Simulation summary

We ran r2SCAN on HSE06 geometries on the (Sr_La–V_O) defect complex in hexagonal La2O3 in P-3m1 (charge 0, spin 1/2, on the O site with 6 La at a mean 2.73 Å, about Cs symmetry, nucleus: La with 6 O at 2.30 to 2.76 Å, 3.93 Å from the atom with the most spin, mean of 2 alike) (remark: the isotropic part lacks core polarization) and found that its isotropic ¹³⁹La hyperfine coupling a is 162 MHz and its axial ¹³⁹La hyperfine coupling b (A∥ = a + 2b) is 22.8 MHz.